First-principles data

We ran LDA on MnSbO4 in I41md and found that its E_form is -1.75 eV atom⁻¹.
We ran r²SCAN, by a search for non-collinear orders on F2MnSiSr2 in P63/mmc and found that its M_tot (noncollinear) is 0.00 μB per formula unit.